[HISS + transition-state theory with a kT/h prefactor] near-interface V_O, a-Al2O3 on bixbyite In2O3(001), 1.2 Å into the amorphous Al2O3 from interface 1, total charge +1, reaction: H in the O vacancy → the vacancy + H on a nearby anion (remark: one path at one site in one model; may include a change elsewhere in the stack; not checked against measurements): log10 of the ZPE-corrected forward rate constant in s⁻¹ at 125 °C = -5.2, log10 of the ZPE-corrected forward rate constant in s⁻¹ at 400 °C = 2.5, log10 k_r (s⁻¹, ZPE-corrected, T = 125 °C) = 8.5, log10 k_r (s⁻¹, ZPE-corrected, T = 400 °C) = 10.5
[HSE06 + transition-state theory with a kT/h prefactor] Si dangling bond with two Ge back bonds and one Si back bond near the interface between a HfO2/SiO2 stack and Si0.75Ge0.25(001) strained to the Si lattice constant, 0.6 Å into the Si0.75Ge0.25 from interface 4, the lower (001) face of Si0.75Ge0.25 against SiO2, total charge 0, reaction: Si• + NH3 → Si-NH2 + H (remark: one path at one site in one model; the bonds that change differ from those named; the released atom ends up bonded, not free; not checked against measurements): log10 of the ZPE-corrected forward rate constant in s⁻¹ at 125 °C = -1.3, log10 of the ZPE-corrected forward rate constant in s⁻¹ at 400 °C = 4.7, log10 k_r (s⁻¹, ZPE-corrected, T = 125 °C) = 7.4, log10 k_r (s⁻¹, ZPE-corrected, T = 400 °C) = 9.9
[HISS + transition-state theory with a kT/h prefactor] •Ge≡Ge3 defect near the GeO2/Ge(001) interface, 1.5 Å into the Ge from interface 2, total charge 0, reaction: Ge-H → bare Ge + H on a nearby anion (remark: one path at one site in one model; not checked against measurements): log10 of the ZPE-corrected forward rate constant in s⁻¹ at 125 °C = 2.9, log10 of the ZPE-corrected forward rate constant in s⁻¹ at 400 °C = 7.2
[r²SCAN + transition-state theory with a kT/h prefactor] •Ge≡Ge3 defect near the Al2O3/Ge(001) interface, 0.7 Å into the Ge from interface 1, the upper (001) face of Ge against Al2O3, total charge 0, reaction: Ge-H → bare Ge + H in a nearby bond (remark: one path at one site in one model; the bonds that change differ from those named; may include a change elsewhere in the stack; more than one step, with one saddle converged; not checked against measurements): log10 of the ZPE-corrected forward rate constant in s⁻¹ at 125 °C = -0.9, log10 of the ZPE-corrected forward rate constant in s⁻¹ at 400 °C = 5.0, log10 k_r (s⁻¹, ZPE-corrected, T = 125 °C) = 9.7, log10 k_r (s⁻¹, ZPE-corrected, T = 400 °C) = 11.2
[HISS + transition-state theory with a kT/h prefactor] V_O defect in the interface region of a-Al2O3 on a-InGaZnO4, 6.6 Å into the amorphous InGaZnO4 from interface 2, total charge +2, reaction: H in the O vacancy + H on a nearby anion → the vacancy + H2 (remark: one path at one site in one model; the reactants have a lower arrangement; not checked against measurements): log10 of the ZPE-corrected forward rate constant in s⁻¹ at 125 °C = 8.8, log10 of the ZPE-corrected forward rate constant in s⁻¹ at 400 °C = 10.7
[RPBE + transition-state theory with a kT/h prefactor] a regular In-O bond near the interface of amorphous SiO2 on amorphous InGaZnO4 (model 2), 0.4 Å into the amorphous SiO2 from interface 1, total charge 0, reaction: In-O + H2O → In-OH + H-O (remark: one path at one site in one model; the bonds that change differ from those named; an end point may not be fully relaxed; the start differs between HSE06 and r2SCAN; not checked against measurements): log10 of the ZPE-corrected forward rate constant in s⁻¹ at 125 °C = -3.4, log10 of the ZPE-corrected forward rate constant in s⁻¹ at 400 °C = 3.5
[HISS + transition-state theory with a kT/h prefactor] SiO2/Si(001) interface (model 2), Si dangling bond (backed by three Si, a centre of the Pb family) near the interface, 1.2 Å into the Si from interface 2, total charge 0, reaction: Si• + H2 → Si-H + H (remark: one path at one site in one model; the released atom ends up bonded, not free; the same calculation in HSE06 missed its lab check): log10 of the ZPE-corrected forward rate constant in s⁻¹ at 125 °C = 6.0, log10 of the ZPE-corrected forward rate constant in s⁻¹ at 400 °C = 9.1, log10 k_r (s⁻¹, ZPE-corrected, T = 125 °C) = 4.5, log10 k_r (s⁻¹, ZPE-corrected, T = 400 °C) = 8.2
[RPBE + transition-state theory with a kT/h prefactor] N dangling bond (backed by two Si) near the interface of Si4O5N2 on Si(001), 4.6 Å into the amorphous Si4O5N2 from interface 2, total charge 0, reaction: N-H → bare N + H on a nearby anion (remark: one path at one site in one model; not checked against measurements): log10 of the ZPE-corrected forward rate constant in s⁻¹ at 125 °C = -18.8, log10 of the ZPE-corrected forward rate constant in s⁻¹ at 400 °C = -5.6, log10 k_r (s⁻¹, ZPE-corrected, T = 125 °C) = 8.1, log10 k_r (s⁻¹, ZPE-corrected, T = 400 °C) = 10.3
[RPBE + transition-state theory with a kT/h prefactor] a Si dangling bond (backed by two Si and one O) near the interface of HfO2/nitrided SiO2 on Si(001), 0.4 Å into the Si from interface 4, the lower (001) face of Si against SiO2, total charge 0, reaction: Si• + H2 → Si-H + H (remark: one path at one site in one model; the released atom ends up bonded, not free; more than one step, with one saddle converged; the same calculation in HSE06 missed its lab check): log10 of the ZPE-corrected forward rate constant in s⁻¹ at 125 °C = -0.3, log10 of the ZPE-corrected forward rate constant in s⁻¹ at 400 °C = 5.3
[HISS + transition-state theory with a kT/h prefactor] V_O defect in the interface region of a-HfO2 on a-InGaZn4O7, 1.0 Å into the amorphous HfO2 from interface 1, total charge +1, reaction: H in the O vacancy → the vacancy + H on a nearby anion (remark: one path at one site in one model; not checked against measurements): log10 of the ZPE-corrected forward rate constant in s⁻¹ at 125 °C = -5.3, log10 of the ZPE-corrected forward rate constant in s⁻¹ at 400 °C = 2.4
[HSE06 + transition-state theory with a kT/h prefactor] an O vacancy near the interface of amorphous HfO2 on amorphous InGa3Zn2O8, 2.6 Å into the amorphous InGa3Zn2O8 from interface 2, total charge +2, reaction: H in the O vacancy + H on a nearby anion → the vacancy + H2 (remark: one path at one site in one model; the reactants have a lower arrangement; not checked against measurements): log10 of the ZPE-corrected forward rate constant in s⁻¹ at 125 °C = 7.0, log10 of the ZPE-corrected forward rate constant in s⁻¹ at 400 °C = 9.6
[HISS + transition-state theory with a kT/h prefactor] Si DB with three O nearest neighbours near the interface of SiO2/4H-SiC, polar faces, 4.6 Å into the amorphous SiO2 from interface 1, the Si face, (0001), of 4H-SiC against SiO2, total charge 0, reaction: Si-H + H′2 → Si-H′ + HH′ (remark: one path at one site in one model; the same calculation in HSE06 missed its lab check): log10 of the ZPE-corrected forward rate constant in s⁻¹ at 125 °C = -25.8, log10 of the ZPE-corrected forward rate constant in s⁻¹ at 400 °C = -9.7, log10 k_r (s⁻¹, ZPE-corrected, T = 125 °C) = -25.6, log10 k_r (s⁻¹, ZPE-corrected, T = 400 °C) = -9.6
[HISS + transition-state theory with a kT/h prefactor] V_O defect in the interface region of a-Al2O3 on a-SiO2, 0.5 Å into the amorphous SiO2 from interface 1, total charge +1, reaction: H in the O vacancy → the vacancy + H on a nearby anion (remark: one path at one site in one model; more than one step, with one saddle converged; not checked against measurements): log10 of the ZPE-corrected forward rate constant in s⁻¹ at 125 °C = -11.8, log10 of the ZPE-corrected forward rate constant in s⁻¹ at 400 °C = -1.5
[r²SCAN+rVV10 + transition-state theory with a kT/h prefactor] N dangling bond (backed by three Ga) near the interface of Si3N4 on the polar faces of GaN, 0.9 Å into the GaN from interface 2, the N face, (000-1), of GaN against Si3N4, total charge 0, reaction: N• + H2 → N-H + H (remark: one path at one site in one model; the released atom ends up bonded, not free; an end point may not be fully relaxed; not checked against measurements): log10 of the ZPE-corrected forward rate constant in s⁻¹ at 125 °C = 10.6, log10 of the ZPE-corrected forward rate constant in s⁻¹ at 400 °C = 11.8, log10 k_r (s⁻¹, ZPE-corrected, T = 125 °C) = 4.5, log10 k_r (s⁻¹, ZPE-corrected, T = 400 °C) = 8.2
[r²SCAN + transition-state theory with a kT/h prefactor] an O vacancy near the interface of amorphous HfO2 on amorphous InGaZnO4, 2.4 Å into the amorphous InGaZnO4 from interface 1, total charge +2, reaction: H in the O vacancy + H on a nearby anion → the vacancy + H2 (remark: one path at one site in one model; not checked against measurements): log10 of the ZPE-corrected forward rate constant in s⁻¹ at 125 °C = 3.0, log10 of the ZPE-corrected forward rate constant in s⁻¹ at 400 °C = 7.3, log10 k_r (s⁻¹, ZPE-corrected, T = 125 °C) = 4.9, log10 k_r (s⁻¹, ZPE-corrected, T = 400 °C) = 8.4
[HSE06 + transition-state theory with a kT/h prefactor] V_N near the interfaces of SiO2 on polar-terminated Al0.25Ga0.75N, 1.3 Å into the Al0.25Ga0.75N from interface 1, the metal face, (0001), of Al0.25Ga0.75N against SiO2, total charge +1, reaction: the N vacancy + H2 → 2 H on its cations (remark: one path at one site in one model; not checked against measurements): log10 of the ZPE-corrected forward rate constant in s⁻¹ at 125 °C = -2.1, log10 of the ZPE-corrected forward rate constant in s⁻¹ at 400 °C = 4.3, log10 k_r (s⁻¹, ZPE-corrected, T = 125 °C) = -7.7, log10 k_r (s⁻¹, ZPE-corrected, T = 400 °C) = 1.0
[HISS + transition-state theory with a kT/h prefactor] regular Si-Si bond near the interface of SiO2 on relaxed Si0.25Ge0.75(001), 0.7 Å into the Si0.25Ge0.75 from interface 2, total charge +1, reaction: Si-H-Si → Si-Si + H on a nearby anion (remark: one path at one site in one model; not checked against measurements): log10 of the ZPE-corrected forward rate constant in s⁻¹ at 125 °C = -12.9, log10 of the ZPE-corrected forward rate constant in s⁻¹ at 400 °C = -2.1
[HISS + transition-state theory with a kT/h prefactor] a regular O atom near the interface of amorphous Al2O3 on amorphous In3GaZn2O8, 5.2 Å into the amorphous Al2O3 from interface 1, total charge +1, reaction: O-H → H on another O, sought towards the channel's middle (remark: one path at one site in one model; not checked against measurements): log10 of the ZPE-corrected forward rate constant in s⁻¹ at 125 °C = 7.9, log10 of the ZPE-corrected forward rate constant in s⁻¹ at 400 °C = 10.2, log10 k_r (s⁻¹, ZPE-corrected, T = 125 °C) = 5.0, log10 k_r (s⁻¹, ZPE-corrected, T = 400 °C) = 8.5
[RPBE + transition-state theory with a kT/h prefactor] an N dangling bond (backed by two Si) near the interface of Si3N4 on the polar faces of Al0.25Ga0.75N, 3.3 Å into the amorphous Si3N4 from interface 1, the metal face, (0001), of Al0.25Ga0.75N against Si3N4, total charge 0, reaction: N-H + H′2 → N-H′ + HH′ (remark: one path at one site in one model; not checked against measurements): log10 of the ZPE-corrected forward rate constant in s⁻¹ at 125 °C = -7.6, log10 of the ZPE-corrected forward rate constant in s⁻¹ at 400 °C = 1.0, log10 k_r (s⁻¹, ZPE-corrected, T = 125 °C) = -7.5, log10 k_r (s⁻¹, ZPE-corrected, T = 400 °C) = 1.1
[r²SCAN + transition-state theory with a kT/h prefactor] regular Si-Si bond near the SiO2/Si0.5Ge0.5(001) interface with Si0.5Ge0.5 strained to Si, 1.6 Å into the Si0.5Ge0.5 from interface 1, total charge 0, reaction: Si-Si + H2 → Si-H + H-Si (remark: one path at one site in one model; the reactants have a lower arrangement; not checked against measurements): log10 of the ZPE-corrected forward rate constant in s⁻¹ at 125 °C = -5.9, log10 of the ZPE-corrected forward rate constant in s⁻¹ at 400 °C = 2.0
[HISS + transition-state theory with a kT/h prefactor] silicon dangling bond back-bonded to three oxygen atoms near the interface of SiO2 with Si0.75Ge0.25(001) coherently strained to Si, 3.6 Å into the amorphous SiO2 from interface 2, total charge 0, reaction: Si-H + H2O → Si-OH + H2 (remark: one path at one site in one model; an end point may not be fully relaxed; the path dips below its start; not checked against measurements): log10 of the ZPE-corrected forward rate constant in s⁻¹ at 125 °C = -6.7, log10 of the ZPE-corrected forward rate constant in s⁻¹ at 400 °C = 1.5
[HISS + transition-state theory with a kT/h prefactor] •Si≡Si3 defect near the Al2O3/Si(001) interface, 0.5 Å into the Si from interface 2, the lower (001) face of Si against Al2O3, total charge +1, reaction: Si-H + H on an anion → bare Si + H2 (remark: one path at one site in one model; the same calculation in HSE06 missed its lab check): log10 of the ZPE-corrected forward rate constant in s⁻¹ at 125 °C = -12.7, log10 of the ZPE-corrected forward rate constant in s⁻¹ at 400 °C = -2.0, log10 k_r (s⁻¹, ZPE-corrected, T = 125 °C) = 8.3, log10 k_r (s⁻¹, ZPE-corrected, T = 400 °C) = 10.4
[r²SCAN + transition-state theory with a kT/h prefactor] V_O defect in the interface region of a-Al2O3 on a-InGa3Zn2O8, 0.7 Å into the amorphous Al2O3 from interface 1, total charge 0, reaction: the O vacancy + H2 → 2 H on its cations (remark: one path at one site in one model; the reactants have a lower arrangement; not checked against measurements): log10 of the ZPE-corrected forward rate constant in s⁻¹ at 125 °C = 9.7, log10 of the ZPE-corrected forward rate constant in s⁻¹ at 400 °C = 11.2
[r²SCAN+rVV10 + transition-state theory with a kT/h prefactor] non-defect Hf-O bond near the interface of a-In3GaZn2O8 covered by a-HfO2, 1.7 Å into the amorphous HfO2 from interface 1, total charge 0, reaction: among the atoms of Hf-O + H2, a step that breaks Zn-O and H-H and forms In-H, Zn-O and O-H (remark: one path at one site in one model; a more direct path may be much lower; not checked against measurements): log10 of the ZPE-corrected forward rate constant in s⁻¹ at 125 °C = 8.7, log10 of the ZPE-corrected forward rate constant in s⁻¹ at 400 °C = 10.6, log10 k_r (s⁻¹, ZPE-corrected, T = 125 °C) = 8.2, log10 k_r (s⁻¹, ZPE-corrected, T = 400 °C) = 10.4